Calculated properties

r²SCAN predicts that an O atom (bonded to 3 In and 1 Zn; 2.92 Å from the defect) at interstitial H (charge -1; as H on metal; nearest metals Ga at 1.6 Å, Zn at 1.8 Å, Ga at 3.0 Å, Zn at 3.2 Å and Ga at 3.3 Å) in a-InGaZnO4 at a low density of 5.24 g/cm³ (remark: not checked against measurements; a learned potential made the glass; usually not the lowest form at this charge; without the cell's charged background, about 0.2 eV higher per unit of positive charge; with the core hole its sign may differ) has an initial-state oxygen 1s core-electron binding energy minus its mean value in the film without defects of -0.13 eV and an initial-state O 1s core-level shift (CLS) from the same atom's binding energy in the pristine structure of 0.03 eV.